DFT results

When Al<sub>2</sub>NiCo<sub>3</sub> (space group No. 8) ((100) biaxial strain, ε = -0.8%) is calculated with r²SCAN, the mean density of states in a window of roughly ±0.2 eV centred on E<sub>F</sub> is 0.632 states/eV per atom, the spin polarization near the Fermi level is -43.07 %, the highest spin moment of any atom is 1.637 μB, the total energy per atom referenced to zero strain is 0.409 meV atom⁻¹ and the half-trace of the in-plane stress tensor (compression negative) is -0.708 GPa.
When CoIrLaO<sub>6</sub> (space group No. 149) (external pressure of 4 GPa) is calculated with PBEsol, the magnetic moment is 0.29 μB/atom.
We ran r²SCAN on AuNi<sub>2</sub>La<sub>2</sub> (space group No. 65) ((001) biaxial strain, ε = -2.4%) and found that its mean density of states in a window of roughly ±0.2 eV centred on E<sub>F</sub> is 0.768 states/eV per atom, its total energy per atom referenced to zero strain is 9.441 meV atom⁻¹ and its half-trace of the in-plane stress tensor (compression negative) is -3.045 GPa.
We ran HSE06 on GaNiMg<sub>2</sub>O<sub>6</sub> (space group No. 146) ((0001) biaxial strain, ε = +1%) and found that its magnetic moment is 0.10 μB/atom.
We ran HISS on Ta2Ir5RuC4 (space group I4/mmm) and found that its theoretical band gap E<sub>g</sub> is 0.00 eV.
We ran r2SCAN+rVV10 on Cu2MoSe4 (space group I-42m) (+1.2% shear strain between [100] and [001]) and found that its threshold energy for strong absorption (10 per micrometer) is 1.630 eV, its spectral reflectance at 589 nm is 34.41 %, its refractive index n (λ = 589 nm) is 3.326, its absorption index k at 589 nm is 1.253, its refractive index n (λ = 193 nm) is 1.613 and its absorption index k at 193 nm is 0.990.
We ran PBEsol on Co3N (space group P6322) (+1.6% biaxial strain in the (10-10) plane) and found that its mean density of states in a window of roughly ±0.2 eV centred on E<sub>F</sub> is 1.215 states/eV per atom, its spin polarization near the Fermi level is -46.81 %, its highest spin moment of any atom is 0.880 μB, its total energy per atom referenced to zero strain is 5.732 meV atom⁻¹ and its half-trace of the in-plane stress tensor (compression negative) is 6.089 GPa.
We ran LDA on Zn<sub>2</sub>Os<sub>4</sub>HfGe (space group No. 123) (remark: doubtful: it includes the strain energy of another functional's geometry) and found that its formation energy per atom is 0.01 eV per atom.
We ran EAM (force field) on Al<sub>2</sub>CoFe (space group No. 123) and found that its cell volume per atom is 13.2 Å^3/atom.
When CuRhF<sub>6</sub> (space group No. 8) is calculated with r²SCAN, the magnetic moment is 0.25 μB/atom.
When LiNaCsSb (space group No. 11) is calculated with HSE06, the theoretical minimum direct band gap is 1.664 eV and the hole effective mass (harmonic mean over directions) is 1.535 mₑ.
When La<sub>2</sub>CaBa<sub>3</sub>N<sub>4</sub> (space group No. 6) (external pressure of 6 GPa) is calculated with PBEsol, the mean density of states in a window of roughly ±0.2 eV centred on E<sub>F</sub> is 0.348 states/eV per atom.